Computed values

Calculations on PrRe2Os2B4 in P-4 with DFT (PBE) yield a shear modulus of 97 GPa and a Young's modulus of 258 GPa.
With DFT (r2SCAN), we obtain for ScBeAl in P-62m, #189 (spin-unpolarized) a shear modulus of 67 GPa and a Young's modulus of 159 GPa.
Calculations on NaYIn2F6 in Fm-3m, #225 with DFT (r2SCAN) yield an energy of formation of -3.0 eV/atom.
Calculations on Sr3Pb3Fe2O12 in R3, #146 with r²SCAN+U yield a largest atomic moment of 3.89 μB, a magnetisation of 0.00 T and a lead of parallel spins over the best other order of -49 meV per magnetic atom.
With DFT (r2SCAN), we obtain for WReB in C2/m, #12 a density of 17.62 g/cm³, a cohesive energy of 7.41 eV/atom and a states at Fermi level of 0.47 per eV per atom.
Calculations on ReNCl4 (rhenium nitride tetrachloride) in I4, #79 with hybrid DFT (HSE06) yield a computed least direct gap of 2.09 eV.
Calculations on TiNi6Ge in P4/mmm, #123 with DFT (r2SCAN) yield a volume of 11 Å³/atom.
Calculations on LuHS2 in Cmc21, #36 with r²SCAN+rVV10 yield a net moment of 0.0 μB/atom.
With DFT (r2SCAN), we obtain for BaThO3 (barium thorium oxide) in R3c, #161 an energy of formation of -3.6 eV/atom.
Calculations on berlinite (aluminium orthophosphate) with DFT (r2SCAN) yield a computed least direct gap of 6.61 eV.
With r²SCAN+rVV10, we obtain for CsLa2I5 in P4/mbm, #127 a volume of 41 Å³/atom.
With r²SCAN+rVV10, we obtain for CsEuBr3 (cesium europium tribromide) in Pnma, #62 (remark: the magnetic order is undecided) a net moment of 1.4 μB/atom.
With DFT (r2SCAN), we obtain for NaAg3SeS in P-6m2 a density of 5.67 g/cm³ and a cohesive energy of 2.97 eV/atom.
Calculations on SmCuP2 in I4/mmm, #139 with DFT (r2SCAN) yield a density of 6.51 g/cm³, an energy above competing phases of 37 meV/atom and a states at Fermi level of 0.21 per eV per atom.
With DFT (r2SCAN), we obtain for Mn5Sb2O12 in R-3, #148 a density of 5.67 g/cm³, an energy above competing phases of 50 meV/atom and a cohesive energy of 4.76 eV/atom.
Calculations on RaZrS3 in Cmc21, #36 with r²SCAN+rVV10 yield a volume of 26 Å³/atom.